{"compound": "AgCuCl2", "space_group": "P-4m2", "method": "vdW-DF-cx", "remark": "doubtful: it relaxed to a cell whose proportions differ from the given one's by over 8%", "ΔHf [eV atom⁻¹]": -0.4}
{"compound": "HfSn3O8", "space_group": "Pmmm", "method": "GGA-PBEsol", "ΔHf [eV atom⁻¹]": -2.1}
{"compound": "Ge5C3", "space_group": "P-43m", "method": "GGA-PBEsol", "ΔHf [eV atom⁻¹]": 0.6}
{"compound": "InGaAlAs3", "space_group": "Cm", "method": "PBE+D3", "ΔHf [eV atom⁻¹]": -0.4}
{"compound": "RuTaO4", "space_group": "Cmmm", "method": "DFT-LDA", "remark": "doubtful: it includes the strain energy of another functional's geometry", "ΔHf [eV atom⁻¹]": -2.2}
{"compound": "Mo5Ge3", "space_group": "I4/mcm", "method": "GGA-PBE", "remark": "doubtful: it includes the strain energy of another functional's geometry", "ΔHf [eV atom⁻¹]": -0.1}
{"compound": "PtCu2", "space_group": "I4/mmm", "method": "r2SCAN meta-GGA", "remark": "doubtful: it includes the strain energy of another functional's geometry", "ΔHf [eV atom⁻¹]": -0.1}
{"compound": "MnAu2", "space_group": "I4/mmm", "method": "SevenNet-l3i5 (machine-learned potential)", "ΔHf [eV atom⁻¹]": -0.1}
{"compound": "KLi2CrO3", "space_group": "Pnma", "method": "PBE+U", "ΔHf [eV atom⁻¹]": -1.9}
{"compound": "LiScAlNbO6", "space_group": "Pm", "method": "GGA-PBEsol", "ΔHf [eV atom⁻¹]": -2.9}
{"compound": "ZrMoSiN", "space_group": "R3m", "method": "DFT-LDA", "ΔHf [eV atom⁻¹]": -0.8}
{"compound": "W3MoB8", "space_group": "P3m1", "method": "GGA-PBE", "ΔHf [eV atom⁻¹]": -0.4}
{"compound": "Tl3ClBr2", "space_group": "P-6m2", "method": "GGA-PBEsol", "ΔHf [eV atom⁻¹]": -0.9}
{"compound": "MgNiO2", "space_group": "Fd-3m", "method": "GGA-PBE", "ΔHf [eV atom⁻¹]": -1.6}
{"compound": "PdTeSe", "space_group": "P3m1", "method": "optB88-vdW", "ΔHf [eV atom⁻¹]": -0.3}
{"compound": "GaAlO3", "space_group": "R3c", "method": "GGA-PBE", "ΔHf [eV atom⁻¹]": -2.4}
{"compound": "SrLaScO4", "space_group": "I4mm", "method": "r²SCAN+rVV10", "remark": "doubtful: it includes the strain energy of another functional's geometry", "ΔHf [eV atom⁻¹]": -3.6}
{"compound": "IrCo2Ni", "space_group": "P21/m", "method": "GGA-PBEsol", "ΔHf [eV atom⁻¹]": 0.0}
{"compound": "PtAgCuCo", "space_group": "Pmmm", "method": "PET-OMat-S (machine-learned potential)", "ΔHf [eV atom⁻¹]": 0.2}
{"compound": "HfNbCN", "space_group": "P3m1", "method": "PW91", "ΔHf [eV atom⁻¹]": -1.2}
{"compound": "In4Te2SeS", "space_group": "I-4m2", "method": "PET-MAD-S 1.6 (machine-learned potential)", "ΔHf [eV atom⁻¹]": -0.5}
{"compound": "Cd3S2Se", "space_group": "P-3m1", "method": "PBE+D3(BJ)", "ΔHf [eV atom⁻¹]": -0.6}
{"compound": "Pb5V4SnO15", "space_group": "Cm", "method": "PBE+U", "ΔHf [eV atom⁻¹]": -2.0}
{"compound": "InGa2Sb3", "space_group": "P3m1", "method": "PET-OMat-S+D3(BJ) (machine-learned potential)", "ΔHf [eV atom⁻¹]": 0.0}